First-principles data

V2N (P-31m), carbon interstitial defect, a further low-energy position, kick-out configuration with C in place of N and host N off its regular sites, C neighboring 6 V and lying 0.02 Å off the closest ideal N site / r2SCAN meta-GGA (remark: not checked against measurements; the lowest interstitial has a host atom off its site, which may take a high barrier to reach) / ZPE-uncorrected site energy measured from the r2SCAN-preferred carbon site (coordination of 6 V and 1 N, host nitrogen displaced off the lattice sites): 0.14 eV